First-principles data

Calculations on orthorhombic BaLaGaO$_4$ [P2$_1$2$_1$2$_1$, No. 19] with r2SCAN meta-GGA yield an elastic constant C$_{44}$ of 48.8 GPa, an elastic constant C$_{55}$ of 59.8 GPa and an elastic constant C$_{66}$ of 32.6 GPa.

With r2SCAN meta-GGA, we obtain for triclinic ReSi$_2$O$_3$(PO$_4$)$_3$ [P$\bar{1}$, No. 2] an elastic constant C$_{45}$ of -10.2 GPa, an elastic constant C$_{46}$ of -2.2 GPa and an elastic constant C$_{56}$ of 6.0 GPa.

Calculations on triclinic C$_2$H$_{10}$Ga$_2$Ge$_4$N$_2$O$_{12}$ [P$\bar{1}$, No. 2] with r2SCAN+rVV10 yield an elastic constant C$_{44}$ of 17.8 GPa, an elastic constant C$_{55}$ of 38.8 GPa, an elastic constant C$_{66}$ of 26.8 GPa, an elastic constant C$_{14}$ of -3.0 GPa, an elastic constant C$_{15}$ of 16.9 GPa and an elastic constant C$_{16}$ of 7.1 GPa.

Calculations on C14 TiZn$_2$ [P6$_3$/mmc, No. 194] with r2SCAN meta-GGA yield an elastic constant C$_{11}$ of 225 GPa, an elastic constant C$_{12}$ of 63.7 GPa, an elastic constant C$_{13}$ of 65.7 GPa, an elastic constant C$_{33}$ of 223 GPa and an elastic constant C$_{44}$ of 75.5 GPa.